[r²SCAN] Ta5Sb4 deposited on AlGaAs2(110): interfacial energy σ = 1.21 J m-2
[r2SCAN+rVV10 with dielectric-dependent hybrid r2SCAN band edges] I-42d CuInSe2(110)/I-42d CuInS2(110) heterostructure (remark: this method missed its lab check): CBO (film − the substrate) = -0.19 eV
[r2SCAN+rVV10 with HSE06 band edges] CuZn(110)/K2NiF4-structured Sr2TiO4(001) interface: Schottky barrier height for electrons = 1.41 eV
[r²SCAN] Ti2AlN deposited on AlGaN2(10-10): interfacial energy σ = -2.07 J m-2
[r²SCAN] crystalline W3Ta–amorphous Al2O3 interface, with 4.5 O/nm² at the interface (remark: a learned potential made the glass): work function Φ of the detached electrode = 5.091 eV, unrelaxed W_sep = 1.888 J m-2
[r2SCAN+rVV10 with HSE06 band edges] F-43m ZnTe(100)/P-42m AgIn5Se8(001) heterostructure: VBO (film − the substrate) = 1.38 eV, CBO (film − the substrate) = 2.23 eV
[HSE06 with spin–orbit coupling] AlAs0.25Sb0.75/In0.375Al0.625As0.5625Sb0.4375, (001) orientation, at the in-plane lattice constant of AlAs0.25Sb0.75: CBO (second layer − the first layer) = -0.244 eV, VBO (first layer − the second layer) = 0.016 eV, theoretical energy gap of the first layer = 1.473 eV, theoretical energy gap of the second layer = 1.245 eV
[r²SCAN] Gd deposited on GaAs(110): interfacial energy σ = -3.02 J m-2
[HSE] Br as an interstitial at the interface of Si0.75Ge0.25 on Si(001), 1.69×10¹⁴ per cm² (remark: the alloy is an ordered stand-in): solute segregation energy ΔE_seg referenced to a bulk-like site in Si = -0.14 eV, interfacial segregation energy relative to bulk Si0.75Ge0.25 = 0.03 eV, relative solute energy in bulk Si0.75Ge0.25 (solute in bulk Si taken as zero) = -0.17 eV
[r2SCAN with HSE06 band edges] crystalline MoAlN2–amorphous Al2O3 interface (remark: a learned potential made the glass; doubtful): Schottky barrier height for holes = 4.997 eV
[r2SCAN+rVV10 with HSE06 band edges] vertical MoTeSe/WSe2 heterostructure of monolayers: CBO (top layer − the bottom layer) = -0.628 eV
[r2SCAN+rVV10 with HSE06 band edges] Imma BaAg2(112) on P42/mnm TiO2(100) (remark: this method failed a lab check: a barrier's change between two metals on one substrate): Schottky barrier height for electrons = 0.46 eV, Schottky barrier height for holes = 2.91 eV
[HSE] H_i at the CoSi2(001)/Si(001) interface, half plane of Co, 1.69×10¹⁴ cm⁻² (remark: an idealized interface; the same calculation in r2SCAN failed its lab check): electron SBH = 0.73 eV, ΦBp = 0.43 eV
[r2SCAN+rVV10] PdSe2 on HfSe2: interlayer binding energy per unit area = 14.17 meV Å⁻², interlayer separation = 3.297 Å, interface dipole potential step = -0.032 eV
[HSE] WSi2(110)/Si(111) interface with Sb substituted for Si, 1.95×10¹⁴ cm⁻² (remark: a nearly equal site gives another shift; the contact is strongly strained; an idealized interface; the same calculation in r2SCAN failed its lab check): solute segregation energy ΔE_seg referenced to a bulk-like site in Si = -0.71 eV, interfacial segregation energy relative to bulk WSi2 = -2.67 eV, relative solute energy in bulk WSi2 (solute in bulk Si taken as zero) = 1.96 eV
[r2SCAN+rVV10] film of I-42m Cu2CdGeSe4(001) on P-4m2 InGaP2(001) [zincblende (100)]: separation work = 1.50 J m-2, minimum distance across the interface d_min = 2.22 Å, interfacial dipole energy = -0.36 eV
[r2SCAN+rVV10] film of Fm-3m TaN(100) on P-3m1 BaMg2Sb2(10-11): minimum distance across the interface d_min = 2.19 Å, interfacial dipole energy = 0.34 eV
[a dielectric-dependent hybrid with spin–orbit coupling] β-AlIn0.25Ga0.75O3/β-Al0.75Ga1.25O3, (001) orientation, at the in-plane lattice constant of β-Ga2O3: CBO (second layer − the first layer) = 0.103 eV, theoretical energy gap of the first layer = 5.706 eV, theoretical energy gap of the second layer = 5.714 eV
[r2SCAN with hybrid band edges] amorphous Al0.6Ta0.4O1.9/1L WSe2 interface (remark: a learned potential made the glass; this method failed its lab check): CBO (insulator − the semiconductor) = 0.874 eV, VBO (semiconductor − the insulator) = 3.851 eV
[r2SCAN+rVV10 with HSE06 band edges] Pnma SrSnO3(001)/Cmcm Sr2Ta2O7(010) heterostructure: VBO (film − the substrate) = 0.01 eV, CBO (film − the substrate) = -0.77 eV
[r2SCAN+rVV10 with HSE06 band edges] Ir(111)/K2NiF4-structured Sr2TiO4(001) interface (remark: the interface didn't stay intact): Schottky barrier height for electrons = 1.78 eV
[r2SCAN+rVV10] film of P4/mbm Nb3Si2(100) on F-43m HoAuSn(110) (remark: this method failed a lab check: work of separation): separation work = 2.95 J m-2
[r2SCAN+rVV10] F-43m ZnS(110)/P-4m2 Ga2AsP(100) [zincblende (110)] heterostructure (remark: not checked against measurements): VBO (film − the substrate) = -1.13 eV, CBO (film − the substrate) = 0.19 eV
[r2SCAN with HSE06 band edges] HfSi deposited on Si(111), with Pt segregated at the interface (remark: this method failed its lab check): Schottky barrier height for electrons = 0.27 eV, Schottky barrier height for holes = 0.85 eV
[r2SCAN+rVV10] film of Fddd TiSi2(010) on F-43m AlSb(110): minimum distance across the interface d_min = 2.44 Å, interfacial dipole energy = 0.11 eV
[HSE06 with r2SCAN's spin-orbit shift] vertical MoSeS/BiOBr heterostructure of monolayers: theoretical energy gap of the bottom layer = 3.083 eV, theoretical energy gap of the top layer = 1.938 eV
[r2SCAN+rVV10] film of P3121 BiPO4(10-10) on F-43m AlAs(110): minimum distance across the interface d_min = 1.77 Å
[r2SCAN+rVV10] film of R-3m YOF(01-12) on Im-3m Mo(111) (remark: an idealized interface; this method failed its lab check): relaxed-ion inverse interface capacitance = -1.2 m²/F, EOT increase with ions allowed to relax = -0.4 Å
[r²SCAN] GdB6 deposited on 3C-SiC(001): interfacial energy σ = 2.08 J m-2
[r2SCAN+rVV10] Al(110)–1L TiS3 interface (remark: the sheet didn't stay whole): unrelaxed work of adhesion = 1.819 J m-2, interface distance d = 2.167 Å, contact work function = 4.130 eV, change in E_vac after adding the 2D layer = 0.842 eV
[r2SCAN+rVV10 with HSE06 band edges] Amm2 BaTiO3(010) on R-3m RbHoS2(10-14) (remark: 4f levels left out): VBO (film − the substrate) = -2.14 eV, CBO (film − the substrate) = -1.78 eV
[r²SCAN] TiNi2Ga on β-Ga2O3(001): interfacial energy σ = 0.78 J m-2